Simulation summary

compound & symmetry & case & functional & result \\
\hline
monoclinic ordered Ge₀.₅Si₁.₅C₃ & Cm & at 15 GPa & r²SCAN & DOS near EF (about ±0.2 eV) 0.138 states/eV per atom \\
cubic aluminum (Al) & Im3̄m & - & HSEsol & DOS near EF (about ±0.2 eV) 0.363 states/eV per atom \\
orthorhombic Al₂CoCu & Cmme & in the unit cell of IrCuAl₂ & WC & DOS near EF (about ±0.2 eV) 0.128 states/eV per atom \\
cubic Cu₂InTa & Fm3̄m & under biaxial strain of +1% in the (110) plane & PBEsol & DOS near EF (about ±0.2 eV) 0.491 states/eV per atom; mean Fermi speed 3.527 10⁵ m/s; elastic strain energy 2.121 meV per atom; half-trace of the in-plane stress tensor (compression negative) 2.295 GPa \\
LaNiCuGa & R3m & -1.5% uniaxial strain along [1-100] & PBEsol & DOS near EF (about ±0.2 eV) 0.703 states/eV per atom; mean Fermi speed 4.009 10⁵ m/s; elastic strain energy 1.578 meV per atom; σ (uniaxial, tension positive) -1.875 GPa \\
tetragonal Nb₂VW₃ & P4/mmm & - & PBEsol+SOC & DOS near EF (about ±0.2 eV) 0.706 states/eV per atom \\
orthorhombic IrRu₃ & Pmmm & - & PBEsol & DOS near EF (about ±0.2 eV) 0.936 states/eV per atom; mean Fermi speed 5.808 10⁵ m/s; free-carrier plasma energy averaged over all directions 9.660 eV; direction-averaged resistivity scaling figure of merit (ρ0λ) 4.002 10⁻¹⁶ Ω m² \\
cubic titanium trialuminide & - & (001) biaxial strain, ε∥ = +1%, ε⊥ = 0 & PBEsol & DOS near EF (about ±0.2 eV) 0.603 states/eV per atom; mean Fermi speed 5.132 10⁵ m/s; elastic strain energy 2.550 meV per atom; half-trace of the in-plane stress tensor (compression negative) 2.556 GPa \\
L12 AlCu₃ & - & - & LDA (VWN) & DOS near EF (about ±0.2 eV) 0.297 states/eV per atom; mean Fermi speed 10.62 10⁵ m/s \\
A15 Nb₃Sb & - & under biaxial strain of +1.2% in the (110) plane & r2SCAN+SOC & DOS near EF (about ±0.2 eV) 0.532 states/eV per atom; elastic strain energy 4.665 meV per atom; half-trace of the in-plane stress tensor (compression negative) 3.348 GPa \\
orthorhombic LaPdPtY & Amm2 & - & optPBE-vdW & DOS near EF (about ±0.2 eV) 0.711 states/eV per atom; mean Fermi speed 4.593 10⁵ m/s \\
tetragonal Hf₂Mo & I4/mmm & - & LDA & DOS near EF (about ±0.2 eV) 1.399 states/eV per atom; mean Fermi speed 3.338 10⁵ m/s \\
orthorhombic B₂Rh₂Y & Fddd & - & PBEsol & DOS near EF (about ±0.2 eV) 0.430 states/eV per atom; Hill shear modulus 41.62 GPa; aggregate Young's modulus Y (VRH) 116.3 GPa; VRH Poisson's ratio 0.397; longitudinal sound speed in the polycrystalline material 5.702 km/s; transverse acoustic velocity vT in polycrystalline form 2.355 km/s \\
tetragonal AuCu₂Mg & I4̄m2 & - & PBEsol & DOS near EF (about ±0.2 eV) 0.302 states/eV per atom; mean Fermi speed 10.66 10⁵ m/s; Hill shear modulus 38.13 GPa; aggregate Young's modulus Y (VRH) 103.7 GPa; elastic stiffness coefficient c11 143.1 GPa; elastic stiffness coefficient c12 115.2 GPa \\
tetragonal GeMo₃Si₂ & P4/mmm & - & HSE06 & DOS near EF (about ±0.2 eV) 0.862 states/eV per atom \\
rhombohedral AlAs₃BiGa₃ & R3m & - & HSE06 & DOS near EF (about ±0.2 eV) 0.020 states/eV per atom \\